Calculated properties

| crystal | system | functional | remark | energy of the heaped or upright form less the flat-lying form [eV] |
|---|---|---|---|---|
| 5-atom iridium cluster on the (111) surface of iridium | no reaction with the surface | RPBE | the same calculation in r2SCAN+rVV10 missed its lab check | 0.47 |
| Al_4 on clean GaN(10-10) | no reaction with the surface | r²SCAN+rVV10 | this method missed its lab check; the program warned about an electronic state | 1.94 |
| a 5-atom Mo cluster on bare TaC(100) | unreacted with the surface | DFT (PBEsol) | the same calculation in r2SCAN+rVV10 missed its lab check | -0.16 |
| cluster of 5 Co atoms on the clean Ti termination of TiN(111) | no reaction with the surface | RPBE | the same calculation in r2SCAN+rVV10 missed its lab check; the slab's magnetism may be an artefact | 1.52 |
| Pd_4 cluster on 1L-MoS2 | no reaction with the surface | rev-vdW-DF2 | the same calculation in r2SCAN+rVV10 missed its lab check | -0.01 |
| Ru ad-cluster of 6 atoms on Ti(0001) | no reaction with the surface | DFT (PBEsol) | the same calculation in r2SCAN+rVV10 missed its lab check; the program warned about an electronic state; the slab's magnetism may be an artefact | 8.86 |
| Ag_3 on clean MgO(100) | no reaction with the surface | DFT (PBEsol) | the same calculation in r2SCAN+rVV10 missed its lab check; the flat form isn't level | -0.22 |
| a 5-atom Sb cluster on monolayer WSe2 | unreacted with the surface | DFT (PBEsol) | the same calculation in r2SCAN+rVV10 missed its lab check | -1.03 |
| Mo_6 on α-cristobalite SiO2(101) with 4.9 F/nm² | no reaction with the surface | HSE06+D3(BJ)//r²SCAN+rVV10 | the same calculation in r2SCAN+rVV10 missed its lab check; rests on an intact structure that is metastable against reacting with the surface; the flat form isn't level | -2.84 |
| Ag_4 cluster on the clean α-Al2O3(0001) surface | no reaction with the surface | r²SCAN+rVV10 | this method missed its lab check; the flat form isn't level | 0.50 |
| Zn ad-cluster of 4 atoms on Ru(0001) | no reaction with the surface | RPBE | the same calculation in r2SCAN+rVV10 missed its lab check; a larger cell may hold a lower, longer shape | 0.75 |
| cluster of 4 Cu atoms on the clean W termination of WC(0001) | no reaction with the surface | r²SCAN+rVV10 | this method missed its lab check | 1.02 |
| 4-atom Rh nanocluster on the CH3-capped Si(111) surface, one CH3 per top Si atom | no reaction with the surface | rev-vdW-DF2 | the same calculation in r2SCAN+rVV10 missed its lab check; rests on an intact structure that is metastable against reacting with the surface; the flat form may be barely stable, or a saddle; the flat form isn't level | -2.34 |
| a 3-atom Bi cluster on bare cubic TaN(100), distorted | unreacted with the surface | RPBE | the same calculation in r2SCAN+rVV10 missed its lab check; a soft, vacancy-free slab, unlike the real crystal | 1.51 |
| 6-atom molybdenum cluster on the (110) surface of molybdenum | no reaction with the surface | RPBE | the same calculation in r2SCAN+rVV10 missed its lab check | 1.80 |
| Mg ad-cluster of 3 atoms on W(110) | no reaction with the surface | DFT (PBEsol) | the same calculation in r2SCAN+rVV10 missed its lab check; a much lower form may have been missed; the program warned about an electronic state | 3.79 |
| a 3-atom Cu cluster on Al(111) | unreacted with the surface | r²SCAN+rVV10 | this method missed its lab check | 1.32 |
| a 6-atom W cluster on bare AlN(10-10) | unreacted with the surface | rev-vdW-DF2 | the same calculation in r2SCAN+rVV10 missed its lab check; a larger cell may hold a lower, longer shape; the flat form isn't level | 0.22 |
| 2-atom Mo cluster on hydroxylated monoclinic HfO2(-111), with 2.3 terminal OH and 2.3 bridging OH per nm² | no reaction with the surface | HSE06+D3(BJ)//r²SCAN+rVV10 | the same calculation in r2SCAN+rVV10 missed its lab check | 1.02 |
| Mo6 adsorbed on single-layer 1T-SnS2 | no reaction with the surface | HSE06+D3(BJ)//r²SCAN+rVV10 | the same calculation in r2SCAN+rVV10 missed its lab check; rests on an intact structure that is metastable against reacting with the surface; the program warned about an electronic state; the flat form isn't level | -1.77 |
| Ir_5 cluster on an h-BN monolayer | no reaction with the surface | r²SCAN+rVV10 | this method missed its lab check; the flat form isn't level | -1.06 |
| Ti ad-cluster of 6 atoms on Ta(110) | no reaction with the surface | RPBE | the same calculation in r2SCAN+rVV10 missed its lab check | 1.37 |
| Ag_4 cluster on 1L-WS2 | no reaction with the surface | HSE06+D3(BJ)//r²SCAN+rVV10 | the same calculation in r2SCAN+rVV10 missed its lab check | -0.07 |
| a 6-atom Ru cluster on Ag(111) | unreacted with the surface | RPBE | the same calculation in r2SCAN+rVV10 missed its lab check | -1.01 |